r²SCAN predicts that BaGaAs (No. 156) has an elastic Debye temperature of 221.4 K.

GGA-PBEsol gives Pb3ZrTi2O9 (P4mm) (remark: doubtful: it relaxed to a cell whose proportions differ from the given one's by over 8%) an elastic Debye temperature of 326.2 K.

revPBE0 gives InAl6P6As (No. 160) an elastic Debye temperature of 476.7 K.

GGA-PBEsol predicts that CdHg2Te2Se (No. 36) has an elastic Debye temperature of 144.4 K.

GGA-PBEsol gives RbLuTe2 (No. 194) an elastic Debye temperature of 175.0 K.

GGA-PBEsol predicts that CsPOBrCl3 (No. 1) has an elastic Debye temperature of 107.5 K.

GGA-PBEsol predicts that Ni2PdSn (Cmcm) has an elastic Debye temperature of 340.2 K.

GGA-PBEsol predicts that W2TaSi6 (No. 69) has an elastic Debye temperature of 581.3 K.

GGA-PBEsol predicts that RuPdSi2 (No. 123) has an elastic Debye temperature of 374.7 K.

GGA-PBEsol gives CaGaInS4 (No. 125) an elastic Debye temperature of 276.6 K.

HSE gives TiAuGa2 (No. 123) an elastic Debye temperature of 298.6 K.

GGA-PBEsol gives lutetium niobate (No. 63) an elastic Debye temperature of 314.4 K.

GGA-PBEsol predicts that Hg2MgTe3 (No. 44) has an elastic Debye temperature of 145.0 K.

HISS gives ScRhPt2 (No. 123) an elastic Debye temperature of 384.3 K.

GGA-PBEsol predicts that Ti2CN4 (No. 164) has an elastic Debye temperature of 423.5 K.

GGA-PBEsol gives La2InSi (No. 123) an elastic Debye temperature of 240.3 K.

HSE gives ZrAgAl2 (No. 123) an elastic Debye temperature of 415.9 K.

GGA-PBEsol predicts that ZrAl2Ge (I4/mmm) has an elastic Debye temperature of 477.7 K.

GGA-PBEsol predicts that Zr2PtIrSi2 (No. 31) has an elastic Debye temperature of 430.3 K.

r²SCAN predicts that BeCdGe2P4 (I-4) has an elastic Debye temperature of 433.4 K.

GGA-PBEsol predicts that La3LuS4 (No. 65) has an elastic Debye temperature of 302.9 K.

GGA-PBEsol gives NaInS2 (No. 122) an elastic Debye temperature of 187.4 K.

PET-OMat-S (machine-learned potential) predicts that Sc2Co5IrB4 (No. 65) has an elastic Debye temperature of 566.8 K.

HSE gives MoAlSi (No. 43) an elastic Debye temperature of 628.5 K.